Calculations on the $\mathrm{N_{Al}}$ defect in 2H-aluminum nitride (charge state +2, C_3v symmetry) with PBEsol at r2SCAN's lattice yield a mean distance from N to 4 N neighbours (for the defect's N) of 1.548 Å.